Computed values

clean Cu(111), ordered monolayer of the carboxylic acid C12H25NO2 (R-COOH → RCOO* + ½ H2, R = 11-aminoundecyl), coverage 5.21 molecules nm⁻², 2 per surface cell
functional: BEEF-vdW on rev-vdW-DF2 geometries
remark: not checked against measurements
energy of reaction per attached molecule starting from the unfunctionalised substrate and the gas (negative if downhill): -0.97 eV
work function of the surface without the monolayer: 4.99 eV

clean α-Al$_2$O$_3$(0001) surface, ordered monolayer of the thiol C11H25NS (R-SH → RS* + H*, R = 11-aminoundecyl, H* on a surface anion), coverage 3.41 molecules nm⁻², 2 per surface cell
functional: rev-vdW-DF2
remark: not checked against measurements
energy of reaction per attached molecule starting from the unfunctionalised substrate and the gas (negative if downhill): -2.33 eV
grafting energy per unit area from the vapour onto the ungrafted surface (negative = favourable): -7.9 eV/nm²

adsorbate-free monoclinic HfO$_2$($\bar{1}$11) surface, ordered monolayer of the phosphonic acid C11H25O4P (R-PO(OH)2 → RPO3H* + H*, R = 11-hydroxyundecyl, H* on a surface anion), coverage 2.29 molecules nm⁻², 1 per surface cell
functional: r2SCAN+rVV10 on rev-vdW-DF2 geometries
remark: not checked against measurements; protons moved, so the layer isn't quite the equation's product
energy of reaction per attached molecule starting from the unfunctionalised substrate and the gas (negative if downhill): -4.85 eV